Calculated properties

crystal & case & theory & remark & result \\
\hline
CO on bare C54-phase TiSi$_2$(001) & not dissociated, surface concentration 0.64E14 cm-2 & RPBE & not checked against measurements; the thin slab distorts; the surface is metastable, as it has a lower form & adsorption energy E$_{ads}$ (negative = exothermic) -1.37 eV \\
gaseous SnF4(CO) & name: carbonyltetrafluorotin & B2GP-PLYP-D3(BJ)//ωB97X-D3(BJ) & not checked against measurements; DFT may falsely share the charge between the ion's pieces & adiabatic IE to a weakly bound cationic complex of fragments 12.33 eV \\